Calculated properties

SrCu2Al2O6 [I4/mcm] / DFT (PBE) / crystallographic density Dx: 3.792 g/cm^3 / mean NN distance: 1.852 Å / unit cell dimension a: 9.807 Å / c lattice constant: 6.641 Å / avg. NN distance at the Al site (3 neighbors): 1.728 Å